We ran r²SCAN+rVV10 on a 6-atom W cluster on the bare TiN(100) surface (most stable structure located, not reacted with the substrate) (remark: this method missed its lab check; a larger cell may hold a lower, longer shape; the program warned about an electronic state) and found that its energy to detach one atom as an isolated adatom is 3.00 eV.
When a 4-atom Ni cluster on α-cristobalite SiO2(101) at 4.9 F nm⁻² (most stable structure located, not reacted with the substrate) is calculated with r²SCAN+rVV10 (remark: this method missed its lab check; an atom lies within the surface; includes the cost of raising sunken adatoms to the surface; rests on an intact structure that is metastable against reacting with the surface), the energy to detach one atom as an isolated adatom is 2.18 eV.